Calculated properties

## Si, substitutional In impurity, charge 0, spin 1/2, about Cs symmetry, nucleus: Si with 3 Si at 2.33 Å and 1 In at 2.60 Å, with the most spin
PBEsol on HSE06 geometries results
remark: the cell is far too small for this state
∫(ρ↑ − ρ↓) dV over the atom's Voronoi cell: 0.089 electrons

## monoclinic HfO2, Sc substituting for Hf, charge 0, spin 1/2, about C1 symmetry, nucleus: Sc with 7 O at 2.05 to 2.33 Å, part of the defect, 2.19 Å from the atom with the most spin
hybrid DFT (HSE06) results
remark: a lower, rearranged state exists
∫(ρ↑ − ρ↓) dV over the atom's Voronoi cell: -0.009 electrons
s-orbital spin population in the atom's PAW sphere: -0.001 electrons
p-projected spin magnetization within the atom's PAW sphere: -0.002 electrons
atomic d spin population ρd (PAW sphere): -0.009 electrons

## 4H-SiC, In substituting for Si, 4H polytype, charge 0, spin 1/2, on the hexagonal site of Si, about C1 symmetry, nucleus: C with 4 Si at 1.88 to 1.89 Å, 5.93 Å from the atom with the most spin
r²SCAN on HSE06 geometries results
∫(ρ↑ − ρ↓) dV over the atom's Voronoi cell: 0.074 electrons

## β-Si3N4 (space group P63/m), B substituting for Si complexed with C substituting for N, charge -1, spin 1/2, on the N site with 3 Si at a mean 1.73 Å, about Cs symmetry, nucleus: Si with 3 N at 1.74 to 1.76 Å and 1 C at 1.82 Å, 1.82 Å from the atom with the most spin, mean of 2 alike
PBEsol on HSE06 geometries results
∫(ρ↑ − ρ↓) dV over the atom's Voronoi cell: 0.030 electrons

## α-quartz SiO2 (space group P3221), C substituting for Si complexed with C substituting for Si, charge +1, spin 1/2, about C1 symmetry, nucleus: Si with 4 O at 1.61 Å, 4.11 Å from the atom with the most spin
PBEsol on HSE06 geometries results
∫(ρ↑ − ρ↓) dV over the atom's Voronoi cell: 0.001 electrons

## anatase (TiO2), Fe substituting for Ti, charge 0, spin 2, about D2d symmetry, nucleus: Fe with 6 O at 1.83 to 1.98 Å, part of the defect and with the most spin
PBEsol on HSE06 geometries results
∫(ρ↑ − ρ↓) dV over the atom's Voronoi cell: 3.138 electrons